First-principles data

zinc blende MgSe in F-43m, no. 216 ((111) biaxial strain, ε = +2.4%) was studied in PBEsol (remark: without LO-TO splitting), where its highest zone-center phonon frequency equals 261 cm-1.
Within PBEsol, RbKLiRhH<sub>6</sub> in P3m1, no. 156 (remark: without LO-TO splitting) is found to have a highest zone-center phonon frequency of 1855 cm-1.
Within PET-OMat-S (machine-learned potential), CeCuGe in P63/mmc (+0.8% biaxial strain in the (0001) plane) (remark: without LO-TO splitting) is found to have a highest zone-center phonon frequency of 217 cm-1.
GeSi3C3Sn in R3m was studied in r2SCAN (remark: without LO-TO splitting), where its highest zone-center phonon frequency equals 826 cm-1.
Sr<sub>2</sub>Ag<sub>2</sub>SeTeF<sub>2</sub> in P4mm, no. 99 was studied in PBE0 (remark: without LO-TO splitting), where its highest zone-center phonon frequency equals 269 cm-1.
YScGe<sub>2</sub>O<sub>7</sub> in C2, no. 5 (-2.4% biaxial strain in (001), no Poisson relaxation) was studied in HSE06 (remark: without LO-TO splitting), where its highest zone-center phonon frequency equals 969 cm-1.
Ga<sub>2</sub>Al<sub>3</sub>P<sub>3</sub>As<sub>2</sub> in Imm2, no. 44 was studied in GFN1-xTB (tight binding) (remark: without LO-TO splitting), where its highest zone-center phonon frequency equals 406 cm-1.
Au2AgSi in R-3m was studied in PBEsol (remark: without LO-TO splitting), where its highest zone-center phonon frequency equals 290 cm-1.
Within rVV10, CoGe2I6 in C2/m (remark: without LO-TO splitting) is found to have a highest zone-center phonon frequency of 162 cm-1.
Y2IrSi in Amm2 (-2% uniaxial strain along [001]) was studied in PET-OMat-S (machine-learned potential) (remark: without LO-TO splitting), where its highest zone-center phonon frequency equals 314 cm-1.
Within PET-OMat-S+D3(BJ) (machine-learned potential), K<sub>2</sub>TlVSe<sub>4</sub> in I-42m, no. 121 (+2% axial strain along [001] at fixed cross-section) (remark: without LO-TO splitting) is found to have a highest zone-center phonon frequency of 367 cm-1.
Ag<sub>3</sub>PO<sub>4</sub> in P-3m1, no. 164 (uniaxially strained by -0.5% along [11-20]) was studied in r2SCAN (remark: without LO-TO splitting), where its highest zone-center phonon frequency equals 1002 cm-1.
Within PBEsol, PbCO2Cl in C2/m (+2% biaxial strain in the (010) plane, other dimensions held) (remark: without LO-TO splitting) is found to have a highest zone-center phonon frequency of 1627 cm-1.
K<sub>4</sub>Na<sub>2</sub>PSb in P-6m2, no. 187 was studied in HSE06 (remark: without LO-TO splitting), where its highest zone-center phonon frequency equals 176 cm-1.
Within PET-OMat-S (machine-learned potential), B<sub>5</sub>N<sub>3</sub>PAs in Imm2, no. 44 (remark: without LO-TO splitting) is found to have a highest zone-center phonon frequency of 976 cm-1.
Within PET-OMAD-S+D3(BJ) (machine-learned potential), chalcopyrite AgGaTe<sub>2</sub> ([100]–[001] shear strain: +2.4%) (remark: without LO-TO splitting) is found to have a highest zone-center phonon frequency of 212 cm-1.